rhombohedral Cd₄HgSe₅ (R3m, No. 160) by Stillinger-Weber (force field) -> mean atomic volume 27.8 Å^3/atom
monoclinic ZrNbSn₂Te₇Se (Pm, No. 6) by r2SCAN+D3(BJ) -> mean atomic volume 31.0 Å^3/atom
tetragonal Ru₄Co₅ (I4/mmm, No. 139) by MACE-MPA-0 (machine-learned potential) -> mean atomic volume 12.3 Å^3/atom
rhombohedral GdAlH₆ (R3̄m, No. 166) by r²SCAN -> mean atomic volume 8.6 Å^3/atom
Ti5Ga (P2/m) by r²SCAN -> mean atomic volume 16.6 Å^3/atom
tetragonal NbZn (P4/nmm, No. 129) by r²SCAN -> mean atomic volume 16.7 Å^3/atom
orthorhombic Cu₂GeSTe₂ (Imm2, No. 44) by PET-MAD-S 1.6 (machine-learned potential) -> mean atomic volume 23.8 Å^3/atom
orthorhombic Cs₄AgBr₃ (Cmmm, No. 65) by r²SCAN -> mean atomic volume 50.3 Å^3/atom
PdCu2Sn4 (R-3m) by r²SCAN -> mean atomic volume 20.4 Å^3/atom
hexagonal CaPt₂ (P6₃/mmc, No. 194) by SevenNet-l3i5 (machine-learned potential) -> mean atomic volume 19.3 Å^3/atom
orthorhombic SnSi₃ (Imm2, No. 44) by PBEsol -> mean atomic volume 23.2 Å^3/atom
tetragonal Pb₂OPo (P4/nmm, No. 129) by r²SCAN -> mean atomic volume 28.1 Å^3/atom